| formula | system | functional | remark | result |
|---|---|---|---|---|
| substrate-free brookite-type TiO2 film ((210) orientation, 6 cation layers) | indexing cell: 9.2 × 5.4 × 5.1 Å, adsorbates: none | r2SCAN+rVV10 | not checked against measurements | mean bond length of O bound to 2 cations (at the surface) 1.83 Å; mean Bader charge of O bound to 2 cations (at the surface) -1.03 e; mean bond length of O bound to 3 cations (at the surface) 1.95 Å; mean Bader charge of O bound to 3 cations (at the surface) -1.19 e |
| slab model of the antipolar orthorhombic Pbca ZrO2 (100) surface (free-standing, 6 cation layers) | 10.1 × 5.3 × 5.1 Å cell setting, surface peroxide formed by adding 1 O per face per 27 Å² cell | r2SCAN+rVV10 | not checked against measurements | mean bond length of O bound to 2 cations (at the surface) 2.04 Å; mean Bader charge of O bound to 2 cations (at the surface) -1.25 e; mean bond length of O bound to 3 cations (at the surface) 2.12 Å; mean Bader charge of O bound to 3 cations (at the surface) -1.33 e; mean bond length of O bound to 4 cations (at the surface) 2.21 Å; mean Bader charge of O bound to 4 cations (at the surface) -1.35 e |
| freestanding (010)-oriented nonpolar Pbcn HfO2 thin film with a thickness of 4 cation layers | indexing cell: 4.9 × 5.7 × 5.2 Å, adsorbates: none | r2SCAN+rVV10 | not checked against measurements | mean bond length of O bound to 2 cations (at the surface) 2.01 Å; mean Bader charge of O bound to 2 cations (at the surface) -1.28 e; mean bond length of O bound to 3 cations (at the surface) 2.07 Å; mean Bader charge of O bound to 3 cations (at the surface) -1.31 e |
| free-standing Hf0.5Zr0.5O2 slab (parent phase: polar orthorhombic Pca21, orientation: (101), cation layers: 8) | polar axis c, Hf and Zr in alternate planes, in-plane lattice relaxed, with areas as cut, with 1 × (OH⁻ added on the positive face and H⁺ added on the negative face) per 37 Å² cell | r2SCAN+rVV10 | not checked against measurements | mean bond length of O bound to 2 cations (at the polarization's positive face) 2.01 Å; mean Bader charge of O bound to 2 cations (at the polarization's positive face) -1.27 e; mean bond length of O bound to 3 cations (at the polarization's positive face) 2.17 Å; mean Bader charge of O bound to 3 cations (at the polarization's positive face) -1.33 e; mean bond length of OH bound to 2 cations (at the polarization's positive face) 2.19 Å; mean Bader charge of OH bound to 2 cations (at the polarization's positive face) -0.69 e |